Simulation summary

At the LDA level, a neutral oxygen interstitial in Ti4CN3 (space group No. 65) (32-atom cell) shows a density of states within about 0.4 eV of the Fermi energy of 0.342 states/eV per atom.

At the PBE level, the (10-10) face of hcp copper (10.9 Å film) shows an E_vac − EF of 4.7 eV. Experiment gives Cu (Fm-3m) a work function of 4.65 eV (clean metal electrode).

According to PBEsol, Sc2TaNbO8 (space group No. 21) has a formation energy from the elements of -3.2 eV/atom.

According to LAK, O substituting for N (site 2 of 2) in β-Si3N4 (space group P63/m) (1 in 24) (remark: doubtful: it includes the strain energy of another functional's geometry) has a ΔE_sub of 1.9 eV.

At the r²SCAN level, a neutral fluorine interstitial in cassiterite (tin dioxide) (24-atom cell) shows a net spin magnetization integrated over the cell of 1 Bohr magnetons and a highest spin moment of any atom of 0.359 Bohr magnetons.

At the LDA (VWN) level, a (001) surface slab of Cu3Al2 (about 8 Å thick ({210} on the underlying cubic axes), with In for the outermost Al) shows a calculated E_gap of 0.0 eV.

At the MACE-MPA-0 (machine-learned potential) level, copper replacing zinc (site 3 of 3) in CdZnSSe (space group No. 156) (1 in 9) shows a ΔE_sub of 1.4 eV.

According to r²SCAN, the neutral oxygen vacancy (next to 1 Ti and 2 Zr) in HfZr2TiO8 (space group No. 21) (36-atom cell) has a calculated widest gap in the density of states around EF of 2.720 eV and a calculated energy gap between occupied and unoccupied states of 0.742 eV.

At the LDA level, a neutral tellurium-on-selenium antisite (site 3 of 3) in TaMoSe3Te (space group No. 156) (24-atom cell) (remark: doubtful) shows a density of states within about 0.4 eV of the Fermi energy of 0.426 states/eV per atom.

According to PBE+D3(BJ), a sheet of InGaSSe (space group R3m) (2 layers) (remark: doubtful) has an electron affinity χ of 4.7 eV.

According to LDA, a neutral Te vacancy (site 3 of 3) in V2SeTe3 (space group P3m1) (24-atom cell, from the pure elements) (remark: doubtful: it includes the strain energy of another functional's geometry) has a defect formation enthalpy ΔHf of 1.3 eV.

According to PBE, the (111) face of C (carbon) (space group No. 227) (22.6 Å film, hydrogen-capped) has a surface formation energy with respect to the bulk and H2 molecules of -0.973 J/m2.

According to revTPSS, Nb2WMoSe8 (space group No. 25) has a density of states within about 0.4 eV of the Fermi energy of 0.410 states/eV per atom.

According to PBE+D3(BJ), a sheet of CuGaI4 (space group C2/m) (3 layers) has a mean nearest-neighbor separation of 2.771 Å, a distance between the outermost atomic planes of 16.83 Å and an average interlayer distance d of 6.658 Å.

According to HSE06, aluminum replacing zinc in ScZnInO4 (space group No. 160) (1 in 4) (remark: doubtful) has a net spin magnetization integrated over the cell of 0.245 Bohr magnetons and a highest spin moment of any atom of 0.041 Bohr magnetons.

At the PBE level, LaScBiAlO6 (space group No. 146) (remark: doubtful) shows a harmonic mean of the directional hole effective masses of 2.721 mₑ.